crystal; space group; case; functional; result
intermetallic FeCoPtNi; Pmmm; -; DFT-PBEsol; "average DOS within approximately ±0.4 eV of the Fermi level 0.870 states/eV per atom; spin polarization P close to the Fermi level -34.19 %; highest spin magnetic moment among all atomic sites 2.847 Bohr magnetons"
Mg3TiNi4; P4/mmm; Cu substituting for Ni (9-fold site), 1 in 16; DFT-r2SCAN; average DOS within approximately ±0.4 eV of the Fermi level 0.583 states/eV per atom
Ca5Au2Sn; Fmmm; Pt substituting for Au, 1 in 8; r²SCAN+SOC; average DOS within approximately ±0.4 eV of the Fermi level 0.595 states/eV per atom
platinum palladium indium germanide PtPd4InGe; P4/mmm; neutral In_Pd, 28-atom simulation cell; DFT-HSE06; average DOS within approximately ±0.4 eV of the Fermi level 0.158 states/eV per atom